1. CHfNNb (I-4m2, No. 119): hybrid DFT (HSE06) calculated band gap 0.00 eV
2. CN2OZr4 (P2/m, No. 10): DFT (r2SCAN) density of states N(E) averaged over approximately E_F ± 0.2 eV 0.283 states/eV per atom
3. Ga2PbSnSr3 (Imm2, No. 44): DFT (r2SCAN) ΔE_f -0.69 eV/atom
4. TiAl5 (C2/m): DFT (r2SCAN) (remark: doubtful) Drude plasma energy ħω_p averaged over directions 5.248 eV